bilayer of α-In2Se3 (fourfold side down) on α-In2Se3 (fourfold side up) sliding from AcBbA BaAcB to AcBbA CbBaC stacking, bottom-up stacking notation, uppercase anions / optB86b-vdW (remark: not checked against measurements; sensitive to the choice of valence shells; a change to the β form may be easier than sliding) / sliding barrier (out of AcBbA CbBaC stacking): 26.43 meV per unit cell / sliding barrier per area (out of AcBbA CbBaC stacking): 1.863 meV/Å² / sliding barrier (out of AcBbA BaAcB stacking): 16.56 meV per unit cell
pair of identically oriented InSe monolayers undergoing interlayer slip from AbbA BccB to AbbA CaaC stacking, compressive normal stress of 0.5 GPa across the layers, letters run bottom to top, capital letters denote anions / optB86b-vdW (remark: not checked against measurements; sensitive to the choice of valence shells) / sliding barrier: 26.04 meV per unit cell / sliding barrier per area: 1.859 meV/Å² / peak interlayer shear stress: 402 MPa
a parallel bilayer of WS2 sliding from AbA BcB to AbA CaC stacking, under a vertical pressure of 2 GPa, sites lettered from the bottom, anions in capitals / rev-vdW-DF2 (remark: not checked against measurements; sensitive to the choice of valence shells) / sliding barrier: 27.05 meV per unit cell / sliding barrier per area: 3.108 meV/Å² / peak interlayer shear stress: 856 MPa
parallel bilayer of H-WTe2 on H-MoTe2 sliding from AbA BcB to AbA CaC stacking, stacking notation starts at the bottom, capitals mark anions, common in-plane lattice imposed on the layers / r2SCAN+rVV10 (remark: not checked against measurements) / sliding barrier (out of AbA CaC stacking): 19.12 meV per unit cell / sliding barrier per area (out of AbA CaC stacking): 1.763 meV/Å² / sliding barrier (out of AbA BcB stacking): 17.14 meV per unit cell / peak interlayer shear stress (out of AbA CaC stacking): 431 MPa
bilayer of α-In2Se3-type Ga2S3 (fourfold side up) on α-In2Se3-type Ga2S3 (fourfold side down) sliding from AbBcA BcAaB to AbBcA CaBbC stacking, bottom-up stacking notation, uppercase anions / rev-vdW-DF2 (remark: not checked against measurements; sensitive to the choice of valence shells; a change to the β form may be easier than sliding) / sliding barrier (out of AbBcA BcAaB stacking): 20.77 meV per unit cell / sliding barrier per area (out of AbBcA BcAaB stacking): 1.834 meV/Å² / sliding barrier (out of AbBcA CaBbC stacking): 11.05 meV per unit cell
antiparallel-stacked SnSe2 bilayer (interlayer sliding, AbC AcB → AbC BaC), compressive normal stress of 2 GPa across the layers, letters run bottom to top, capital letters denote anions / optB86b-vdW (remark: not checked against measurements; sensitive to the choice of valence shells) / sliding barrier: 49.23 meV per unit cell / sliding barrier per area: 3.873 meV/Å² / peak interlayer shear stress: 873 MPa
antiparallel-stacked HfS2 bilayer (interlayer sliding, AbC AcB → AbC BaC), compressive normal stress of 4 GPa across the layers, letters run bottom to top, capital letters denote anions / rev-vdW-DF2 (remark: not checked against measurements; sensitive to the choice of valence shells) / sliding barrier: 33.19 meV per unit cell / sliding barrier per area: 2.929 meV/Å² / peak interlayer shear stress: 703 MPa
pair of identically oriented H-MoTe2 monolayers gliding over each other from AbA BcB to AbA CaC stacking, compressive normal stress of 2 GPa across the layers, letters run bottom to top, capital letters denote anions / optB86b-vdW (remark: not checked against measurements; sensitive to the choice of valence shells) / sliding barrier: 41.43 meV per unit cell / sliding barrier per area: 3.865 meV/Å² / peak interlayer shear stress: 960 MPa